{"compound": "monoclinic NaCaTi2W2Co4GeAs5", "space_group": "Pm, monoclinic", "method": "r2SCAN meta-GGA", "density [g/cm³]": 7.32, "cohesive energy [eV/atom]": 4.58, "states at Fermi level [per eV per atom]": 0.30}
{"compound": "YRh4Cd", "space_group": "F-43m", "method": "r2SCAN meta-GGA", "density [g/cm³]": 10.04, "energy above competing phases [meV/atom]": -7, "cohesive energy [eV/atom]": 4.95, "states at Fermi level [per eV per atom]": 0.76}